Calculated properties

## (100) VTaO<sub>4</sub> surface in No. 65, 13.1 Å thick film
GGA-PBEsol results
net magnetization: 0.30 μB per atom

## Ni<sub>4</sub>Pd in No. 12
GGA-PBEsol results
net magnetization: 0.58 μB per atom

## (100) RuTiO<sub>4</sub> surface in No. 65, 6.5 Å thick film
r2SCAN+D3(BJ) results
net magnetization: 0.33 μB per atom

## NbRuO<sub>4</sub> in No. 22
PBEsol+U results
net magnetization: 0.04 μB per atom

## Ti<sub>2</sub>NiCoO<sub>6</sub> in No. 146
optB88-vdW+U results
remark: not the ground state
net magnetization: 0.49 μB per atom

## FeMgF<sub>4</sub>, (100)-cut slab, ~10 Å thick ({110} of the parent tetragonal lattice), outermost F replaced by Br
r²SCAN results
net magnetization: 0.65 μB per atom

## CoAuSe4 in P21/c, (010) surface, 12.0 Å film
r²SCAN results
net magnetization: 0.18 μB per atom

## Nb2C, (10-10) film, about 11 Å thick, with Ti for the outermost Nb
LDA results
net magnetization: 0.10 μB per atom

## (100) FeCo surface in No. 12, 16.9 Å thick film
GGA-PBE results
net magnetization: 2.24 μB per atom

## (110) CoIn surface in No. 221, 13.0 Å thick film
GGA-PBEsol results
net magnetization: 0.03 μB per atom

## TaFeO<sub>4</sub> in No. 63
HSE06 results
net magnetization: 0.83 μB per atom

## ZrTi3VN5 in I4mm, (110) surface, 6.5 Å film
GGA-PBE results
net magnetization: 0.06 μB per atom

## (11-20) AgCo surface in No. 187, 9.5 Å thick film
GGA-PBE results
net magnetization: 0.89 μB per atom

## CoCu in P-6m2
GGA-PBE results
net magnetization: 0.77 μB per atom

## FeCoNi2 in Pmmm, (110) surface, 4.0 Å film
r²SCAN results
net magnetization: 1.58 μB per atom

## NbVO<sub>4</sub> in No. 22
GGA-PBEsol results
net magnetization: 0.31 μB per atom